Zn2AuZr3 (P4mm, #99) by r²SCAN+D3(BJ)-ATM+SOC => mean atomic volume 18.8 Å3/atom
RuLuCsH6 (F-43m, #216) by DFT (PBEsol) => mean atomic volume 12.1 Å3/atom
AlGa2InO6 (R-3, #148), P = 2.5 GPa by r2SCAN meta-GGA => mean atomic volume 10.4 Å3/atom
AuCuCa2N (P4/mmm, #123) by DFT (PBEsol) => mean atomic volume 17.9 Å3/atom